First-principles data

Calculations on a C atom (in a molecule with no bond to the surface; bonded to H, 2 C and Ru; one of 4 alike) of intact adsorbed tricarbonyl(1,3-cyclohexadiene)ruthenium on hydroxylated α-Al2O3(0001), with 15.3 bridging OH per nm² (coverage 0.73 per nm²) with r2SCAN ΔSCF on r2SCAN+rVV10 geometries (remark: not checked against measurements) yield a core-level C 1s binding-energy shift (relative to C bonded to H, 2 C and Ru in gaseous Ru(chd)(CO)3, a mean over 4 such atoms) of -1.27 eV, an initial-state part of the C 1s shift (relative to C bonded to H, 2 C and Ru in gaseous Ru(chd)(CO)3, a mean over 4 such atoms) of -0.43 eV and a final-state (screening) part of the C 1s shift (relative to C bonded to H, 2 C and Ru in gaseous Ru(chd)(CO)3, a mean over 4 such atoms) of -0.84 eV. Calculations on an O atom (bonded to 1 In and 2 Zn; 3.39 Å from the defect) at interstitial H (charge +1; as a hydroxyl; nearest metals Ga at 2.2 Å, Zn at 2.4 Å, Zn at 2.6 Å, Ga at 2.9 Å and In at 2.9 Å) in amorphous oxide with a metal composition of In:Ga:Zn = 2:1:3 with HSE06 on r2SCAN geometries (remark: such values missed their lab check; a learned potential made the glass) yield a ¹⁷O quadrupole coupling constant (C_Q) of 5.65 MHz. Calculations on a single Ag adatom at an A step (with a square microfacet) of Hf(0001) with transition-state theory on RPBE with PBEsol's prefactor (remark: the same calculation in r2SCAN+rVV10 missed its lab check on barriers; the slab's magnetism may be an artefact; the prefactor is assumed, and may be tenfold off) yield an exchange rate per path for step descent at 25 °C of 1.6e-08 s⁻¹, an exchange rate per path for step descent at 100 °C of 0.00016 s⁻¹, an exchange rate per path for step descent at 250 °C of 6.1 s⁻¹ and an exchange rate per path for step descent at 400 °C of 2100 s⁻¹. Calculations on the reaction Ni(iPr-amd)2* → Ni(iPr-amd)* + iPr-amd* on Ni/Si-terminated NiSi(111) precovered with 2.6 Si per nm² (1.54 nm² cell, iPr-amd: N,N'-diisopropylacetamidinate) with harmonic transition-state theory on r2SCAN+rVV10//rev-vdW-DF2 (remark: the same calculation in rev-vdW-DF2 missed its lab check on clean surfaces' barriers; the surface itself rearranges; the layer rearranges into a higher form than its reference, and a lower one may exist; the path may rise further; only an estimate, as no saddle converged; may be too fast, as any rise to the separated fragments isn't counted) yield a log₁₀ of the forward rate constant k_f (s⁻¹) at 200 °C of -2.8, a log₁₀ of the forward rate constant k_f (s⁻¹) at 300 °C of 0.1 and a log₁₀ of the forward rate constant k_f (s⁻¹) at 400 °C of 2.1. With r2SCAN on r2SCAN+rVV10 geometries, we obtain for a surface Ta atom (bonded to 5 N, and to Cl and Mo of the adsorbate; 0.4 Å below the adsorbate-free surface's top heavy atom) beside intact adsorbed MoOCl4 on adsorbate-free cubic-phase TaN(100) with structural distortion (surface coverage 0.65 nm⁻²) (remark: the thin slab distorts; the surface is metastable, as it has a lower form; partly dissociated, with a bond stretched by over 18%; at best metastable, as a reacted form is lower) a Ta Bader charge (ground state) of 1.96 e and a final-state Bader charge of Ta, including the core-hole charge of 1.47 e. With HSE, we obtain for the oxygen vacancy with an added hydrogen atom near the interface of SiO2 deposited on GaN(1-100) (0.7 Å from interface 1 on the amorphous SiO2 side) (remark: one site in one model; the passivant doesn't stay bonded at the defect; its depth differs with its charge) a total spin magnetisation in charge state +2 of 1 μ_B, a shortest bond length of the H atom, to O, charge state +2 of 1.014 Å, a net atomic charge on the H atom from IAO population analysis, charge state +2 of 0.41 e and a maximum Hirshfeld spin moment on a single atom (Ga), charge state +2 of 0.50 μ_B. Calculations on C on Si's site next to N on C's site in 3C-SiC (space group F-43m) (3C polytype, charge 0, spin 1/2, about C3v symmetry, nucleus: Si with 4 C at 1.87 to 1.91 Å, 2.66 Å from the atom with the most spin, mean of 3 alike) with r2SCAN on HSE06 geometries yield a spin density integrated over the atom's Voronoi cell of 0.028 electrons. With r2SCAN+rVV10 on rev-vdW-DF2 geometries, we obtain for an ordered monolayer of the carboxylic acid C7H6O2 (R-COOH → RCOO* + ½ H2, R = phenyl) on pristine (111) facet of Au (1-molecule cell, 3.43 molecules/nm²) (remark: this kind of calculation missed its lab check; such changes were mostly too negative; without the herringbone reconstruction) a change in work function after coating (Δφ) of -0.89 eV. With HSE06 on r2SCAN+rVV10 geometries, we obtain for an α-In2Se3-type monolayer of Ga2S2Se (S-Ga-S-Ga-Se from the bottom) (relaxed from a polar start, fourfold metal below and sixfold above) (remark: not checked against measurements) a valence band edge E_v at the zone centre relative to the vacuum above the top surface of -6.603 eV and an E_CBM(Γ) − E_vac (top side) of -4.755 eV. With ωB97M-V/SMD//B3LYP-D4, we obtain for the H2O2/HCl(aq) oxidation of the Si-H bond of SiH-H at the edge of an H-passivated 10-Si-atom cage cut from bulk silicon, mimicking (100) silicon (1 mol dm⁻³ preassociated etchant, 3 further water molecules treated explicitly, oxidation in one elementary step) (remark: this method missed its lab check) an electronic energy of the entrance-channel complex relative to the separated-reactant asymptote of -22.0 kJ/mol and a relative electronic energy of the product complex (separated reactants set to zero) of -460.0 kJ/mol. Calculations on the reaction AlClI3* → AlClI2* + I* on Al-terminated NiAl(100) with rev-vdW-DF2 (remark: this method puts whole depositions too far uphill; an adsorbate has partly split) yield a ΔE_rxn (species adsorbed separately) of -0.12 eV. Calculations on an ordered alloy with Sc on 1 of 16 Mo sites in Mo (space group Im-3m) (neutral Mo15Sc cell of symmetry Pm-3m, in tension along [100], other stresses relaxed) with r²SCAN yield an energy relative to the unstrained structure at 13.9% tensile strain of 245.4 meV atom⁻¹, an energy relative to the unstrained structure at 15% tensile strain of 274.7 meV atom⁻¹, an energy relative to the unstrained structure at 16.2% tensile strain of 307.0 meV atom⁻¹ and an energy relative to the unstrained structure at 17.5% tensile strain of 338.4 meV atom⁻¹. With transition-state theory on HSE06-D3(BJ) on r2SCAN+rVV10 geometries, we obtain for 1H-MoS2 monolayer (free-standing) with one upper-face S replaced by O, plus one Br atom (remark: not checked against measurements; bonds of the sheet break open; new bonds form within the sheet; the atom probably desorbs more easily than it passes; rough, by a factor of ten or more; no tunnelling) a log10 of the barrier-crossing rate through the sheet in s⁻¹, guest landed from above, 25 °C of -120.8 and a log10 of the barrier-crossing rate through the sheet in s⁻¹, guest landed from above, 400 °C of -47.4. Calculations on a short-circuited ZrB2(0001)/HfO2(001)/ZrB2(0001) capacitor with a polar Pca2_1 film and Zr-terminated electrodes (8 cation monolayers, single-domain state, abrupt contacts to AlB2-type ZrB2 strained onto the film, P defined relative to centrosymmetric cubic fluorite) with PBEsol with a finer k-mesh on r2SCAN+rVV10 geometries (remark: the same calculation in HSE06 missed its lab check) yield an electron injection barrier at the electrode from which the polarization points away of 1.00 eV, a Schottky barrier for electrons Φ_Bn (P toward the contact) of 0.40 eV, a hole Schottky barrier height with polarization pointing away from the interface of 3.35 eV and a hole injection barrier at the electrode to which the polarization points of 3.95 eV. Calculations on an In atom (bonded to 5 O; 3.64 Å from the defect) at an O vacancy (charge +2; the missing O was bonded to 3 In; nearest metals In at 1.9 Å, In at 2.1 Å, In at 3.0 Å, In at 3.6 Å and In at 3.7 Å) in amorphous In-Zn oxide (In:Zn = 5:1) with HSE06 on r2SCAN geometries (remark: such values missed their lab check, which had only other elements; a learned potential made the glass; includes a lasting rearrangement of the glass) yield a ¹¹⁵In NMR quadrupolar coupling parameter C_Q of 342 MHz. With LAK on r2SCAN geometries, we obtain for an O atom (bonded to 3 In and 1 Ga; 3.99 Å from the defect) at an O vacancy (charge +2; the missing O was bonded to 3 In and 1 Ga; nearest metals In at 2.0 Å, In at 2.0 Å, Ga at 2.2 Å, In at 2.6 Å and Ga at 3.7 Å) in amorphous InGaO_x (In/Ga = 3/1) (remark: such values missed their lab check; a learned potential made the glass) a ¹⁷O quadrupole coupling constant (C_Q) of -2.35 MHz.